First-principles data

Calculations on SbIn$_{3}$S$_{6}$ in P2$_{1}$/m, No. 11 with r2SCAN yield an average distance between Sb and its 7 nearest neighbours of 2.882 Å.